Compound, System, Functional, Remark, Result
β-Si₃N₄(0001) surface with 6.0 NH₂/nm² and 6.0 NH/nm², "reaction N-SiH(NMe2)2* + N → N-SiH(NMe2)(NMeCH2)* + NH (hydrogen abstraction by a radical; following N-H* + SiH(NMe2)3 → N-SiH(NMe2)2* + HNMe2; the grafted Si is bonded to one NH of the surface), lateral cell size 1.50 nm²", r2SCAN+rVV10, -, N-H distance at the transition state (a bond that the reaction forms) 1.29 Å; C-H distance at the transition state (a bond that the reaction breaks) 1.39 Å; lower bound on the transition state's imaginary frequency 1351 cm-1
"bare tetragonal W2N(001), of the β-Mo2N type", "etch step *NH + HF(g) → F (on 1 W) + *NH-H (HF splitting its H-F bond; once the site has reacted with 1 HF), A = 1.46 nm² per surface cell", r2SCAN+rVV10, "the saddle covers only a later part of the step; the surface is metastable, as it has a lower form", N-H distance at the transition state (a bond that the reaction forms) 2.15 Å; F-H distance at the transition state (a bond that the reaction breaks) 0.96 Å; lower bound on the transition state's imaginary frequency 522 cm-1
H-saturated diamond(111), "reaction NH2(g) + H* → NH3(g) (abstraction by a radical) at a surface C atom, lateral cell area of 0.88 nm²", r2SCAN+rVV10, -, N-H distance at the transition state (a bond that the reaction forms) 1.40 Å; C-H distance at the transition state (a bond that the reaction breaks) 1.26 Å; lower bound on the transition state's imaginary frequency 1011 cm-1